Calculated properties

Calculations on In3SbSe6 (C2/m) with r²SCAN+rVV10 yield a density of 5.88 g/cm³, an energy above competing phases of 26 meV/atom and a cohesive energy of 3.25 eV/atom.